crystal  symmetry  method  remark  magnetic moment per atom [μB/atom]
Hf2Ge  I4/mcm  r²SCAN+rVV10  -  0.00
Ti2In2O7  Fd-3m  r²SCANh  -  0.00
WHoC2  Pnma  DFT-r2SCAN  4f moments left out  0.00
ReLi4O5  I4/m  DFT-r2SCAN  -  0.00
α-strontium cyanamide  -  DFT-r2SCAN  -  0.00
dihafnium selenide (Hf2Se)  P63/mmc  optB86b-vdW  -  0.00
V5GeSi2  I4/mcm  DFT-r2SCAN  -  0.00
LaCa2N  P4/nmm  DFT-r2SCAN  the magnetic order is undecided  0.13